r2SCAN gives SrCaZn [I4mm] a Vzz at the Sr nucleus of -1.62 ×10²¹ V/m², a η of the EFG at Sr of 0.00, a magnitude of CQ(Sr) of 11.9 MHz, a highest-frequency Sr NQR line of 1.99 MHz, a Vzz at the Ca nucleus of 1.08 ×10²¹ V/m² and a η of the EFG at Ca of 0.00.